crystal  case  theory  remark  result
crystalline Mo₃Pb gate electrode on a-HfO₂, with 2 interfacial O atoms per nm²  -  r²SCAN  a learned potential made the glass  vacuum work function of the electrode cleaved from the insulator 4.469 eV; unrelaxed W_sep 1.941 J m⁻²
C54-TiSi₂(111) contact on Si(001) with La_Ti at the interface  areal density 1.12 × 10¹⁴ cm⁻²  r²SCAN  a lone dopant may differ; an idealized interface; this method failed its lab check  n-type Schottky barrier ΦBn 0.26 eV; Schottky barrier height for holes 0.52 eV
a-LaO₁.₂₉N₀.₁₄ on an InP substrate  -  r²SCAN with hybrid band edges  a learned potential made the glass; this method failed its lab check  conduction-edge offset (LaO1.29N0.14 relative to InP) 2.099 eV; valence-edge offset (hole barrier) 0.49 eV
tetragonal MgSiAs₂(110)/tetragonal AgAlSe₂(110) heterojunction, coincidence cell 2  -  HSE  this method missed its lab check  VBM of MgSiAs₂ relative to AgAlSe₂ 0.65 eV; CBM of MgSiAs₂ relative to AgAlSe₂ 0.09 eV
largely disordered W3La on amorphous HfO2 with 2 O/nm² between them  -  r²SCAN with HSE06 band edges  a learned potential made the glass; doubtful  Schottky barrier height for holes 4.425 eV
rhombohedral RbLuO₂(0001)/orthorhombic AlInN₂(100) [wurtzite (11-20)] interface  -  r²SCAN+rVV10  -  separation work 0.39 J m⁻²; shortest film–substrate distance 3.11 Å; dipole potential step across the interface -2.75 eV
hexagonal VB₂(10-11)/orthorhombic AlInN₂(010) [wurtzite (10-10)] interface  -  r²SCAN+rVV10  this method failed a lab check: work of separation  separation work 2.25 J m⁻²
cubic InP(111)B/InSe(0001) [P6₃/mmc] interface  -  r²SCAN+rVV10  -  separation work 0.35 J m⁻²; shortest film–substrate distance 2.69 Å; dipole potential step across the interface 0.33 eV